Q: What does HSE06 on r2SCAN geometries give for an O atom (bonded to 1 In, 1 Ga and 1 Zn; 3.79 Å from the defect) at an O vacancy holding one H (charge +1; as H on metal; the missing O was bonded to 1 In, 1 Ga and 1 Zn; nearest metals Zn at 1.9 Å, In at 2.1 Å, Ga at 2.7 Å, Zn at 3.4 Å and Zn at 3.4 Å) in InGaZnO4 in a low-density amorphous state at 5.53 g/cm³ (remark: such values missed their lab check; a learned potential made the glass; includes a lasting rearrangement of the glass; the sign means little, as η is near 1)?
A: The electric quadrupole coupling constant C_Q of the O-17 nucleus is -4.64 MHz.